1. La2Mg2Sb2N (I4/mmm, No. 139): HSE06 calculated E_gap 0.00 eV
2. zinc-blende cobalt mononitride, (110) in-plane biaxial strain of -2%: PBEsol calculated E_gap 0.00 eV